First-principles data

At the RPBE//rev-vdW-DF2 level, Si₂H₆* dissociation to 2 SiH₃* on Mo(321) pre-covered with 5.4 Si atoms/nm² (in-plane cell area 1.11 nm²) (remark: an adsorbed state may be short-lived; the barrier may be far too high, as the top wasn't joined to the reactant; no saddle, as the path falls straight to the products; further bonds break past the saddle) shows an energy of the highest point on the proposed reaction path with respect to the isolated adsorbed products of 1.67 eV. According to r2SCAN+rVV10//rev-vdW-DF2, the transfer of one oxygen atom from O₃* to the surface, leaving O₂*, on Rh(211) initially covered with 1.7 Cp rings/nm² (in-plane cell area 1.78 nm²) (remark: the same calculation in rev-vdW-DF2 missed its lab check on clean surfaces' barriers; it may split as it lands; the search may have missed a lower arrangement of the layer; no saddle was found on the path; the slab's lower magnetic state isn't used) has an energy of the highest point on the proposed reaction path with respect to the isolated adsorbed products of 3.02 eV. According to r2SCAN+rVV10//rev-vdW-DF2, the reaction O2* → 2 O* on Ru(0001) precovered with 5.9 CO per nm² (1.02 nm² cell) (remark: the same calculation in rev-vdW-DF2 missed its lab check on clean surfaces' barriers; no saddle, as the path falls straight to the products) has an energy of the highest point on the proposed reaction path with respect to the isolated adsorbed products of 3.89 eV.